orthorhombic CoTe2 (Pnnm), (010) surface, 6.3 Å film / DFT-PBE / mean distance to the nearest neighbour: 2.558 Å / distance between the film's outermost nuclei: 5.063 Å / shortest distance between two atoms: 2.548 Å
ZrN (P63/mmc), (10-10) surface, 8.2 Å film / DFT-PBEsol / mean distance to the nearest neighbour: 2.231 Å / distance between the film's outermost nuclei: 6.704 Å / shortest distance between two atoms: 2.169 Å
monoclinic ordered GaSe0.5S0.5 (Cm, No. 8), nanosheet, 4 layers / PBE+D3(BJ) / mean distance to the nearest neighbour: 2.393 Å / height between the outermost atoms: 28.24 Å / mean spacing of the layers: 7.796 Å
orthorhombic NbWMoC3(010) slab (Amm2, No. 38), 7.4 Å film / DFT-PBE / mean distance to the nearest neighbour: 2.123 Å / distance between the film's outermost nuclei: 5.853 Å / shortest distance between two atoms: 2.003 Å